Simulation summary

Zr8Ge7WO32 (No. 82) by HSE (remark: the magnetic order is undecided) => total magnetic moment per atom 0.0 Bohr magnetons per atom
YCl (R-3m) by r2SCAN+D4 => V/N 28 Å^3/atom
BaCd3Ga (No. 107) by r2SCAN+rVV10 => V/N 26 Å^3/atom
Pd4AuB (No. 15) by r²SCAN => K0 171 GPa
Sc2Ir5B3 (P4/mbm), (110) surface, another cut by r²SCAN (remark: perhaps lowered by a distortion) => surface energy per unit area 2.1 J m-2
chalcopyrite CuAlS2 by r²SCAN => optical dielectric constant entering the Fröhlich polaron model 6.00, static relative permittivity εs entering the polaron model 7.9, mode-averaged longitudinal polar-optical phonon energy 54 meV
ordered ZnSe0.8S0.2 (No. 82) by r²SCAN => formation energy -0.9 eV atom⁻¹
(11-20)-oriented K2Si surface (No. 166) by r2SCAN+rVV10 => WF 2.4 eV